DFT results

Measurements on unstrained Ti2CS (MAX phase, P63/mmc) find a band gap of 0 eV (a metal, no gap). With HSE, we obtain for Ti2CS [R3m] (using the Hf2CS cell parameters) a calculated VBM–CBM gap of 0.00 eV.
Calculations on SnTiHf2S4Se4 [C2/m] with HSE06+D3(BJ) yield a calculated VBM–CBM gap of 0.00 eV.
With HSE, we obtain for Cd6MgSeTe6 [R3m] a calculated VBM–CBM gap of 1.57 eV.
Calculations on Mn2N (dimanganese nitride) [P6_3/mmc] (+2.4% equibiaxial strain in (0001)) with r²SCAN yield a calculated VBM–CBM gap of 0.00 eV.
Calculations on ordered RbKSe0.5S0.5 [Pmn2_1] (+1% equibiaxial strain in (010), other strain components zero) with GGA-PBEsol yield a calculated VBM–CBM gap of 2.06 eV.
With optB86b-vdW, we obtain for Sc4Sb3Se [Pm-3m] (using the Sc4As3Se cell parameters) a calculated VBM–CBM gap of 0.00 eV.
Calculations on Hf2ZrSeS5 [Cm] with vdW-DF2 yield a calculated VBM–CBM gap of 0.89 eV.
Calculations on CuAgK2Te2 [P-6m2] with GW (G0W0@HSE06) yield a calculated VBM–CBM gap of 1.66 eV.
Calculations on Mo2TaN3 [Amm2] with HSE12s yield a calculated VBM–CBM gap of 0.00 eV.
Calculations on Al2GaP3 [P3m1] with DD-RSH-CAM yield a calculated VBM–CBM gap of 2.30 eV.
With HSE, we obtain for CuNiRuNb [Pmmm] a calculated VBM–CBM gap of 0.00 eV.
Calculations on RhRbSe2 [R3m] (using the RbRhS2 cell parameters) with HSE yield a calculated VBM–CBM gap of 1.92 eV.
With AM05, we obtain for Ca6ZrSe8 [Fm-3m] (-2.25% biaxial strain in the (001) plane) a calculated VBM–CBM gap of 1.55 eV.
With HSE, we obtain for Mg5SrAs4 [P-3m1] (using the SrMg5P4 cell parameters) a calculated VBM–CBM gap of 1.62 eV.
Calculations on RbIF [I4/mmm] with HSE yield a calculated VBM–CBM gap of 2.56 eV.
With HSE, we obtain for ordered RbZnP0.5As0.5 [P-6m2] (using the K2Zn2PAs cell parameters) a calculated VBM–CBM gap of 1.56 eV.
With HISS, we obtain for ordered Sn0.5Ge0.5O [P4/nmm] a calculated VBM–CBM gap of 1.54 eV.
With ωB97X, we obtain for ordered Mg0.4Cd0.4Hg0.2Te [Imm2] (+0.8% equibiaxial strain in (100)) (remark: doubtful: the k-mesh, or the interpolation on it, may be too coarse) a calculated VBM–CBM gap of 6.26 eV.
Calculations on NaRbSe [P4/nmm] with LDA yield a calculated VBM–CBM gap of 1.97 eV.
Calculations on Au5W [R32] with HSE yield a calculated VBM–CBM gap of 0.00 eV.
Measurements on YCuO2 (phase not stated) find an optical gap of 3.5 eV. Calculations on delafossite YCuO2 [R-3m] with HISS yield a calculated VBM–CBM gap of 4.50 eV.
Experiment gives ZnSe0.5Te0.5 (alloy, F-43m) a band gap of 2.3 eV. With vdW-DF2, we obtain for Zn2SeTe [P4/mmm] a calculated VBM–CBM gap of 0.00 eV.
Calculations on ordered Ta0.5Nb1.5Mn [Fmm2] with GGA-PBEsol yield a calculated VBM–CBM gap of 0.00 eV.
Calculations on Sn3S2Se4 [P-3m1] with HSE12s yield a calculated VBM–CBM gap of 1.42 eV.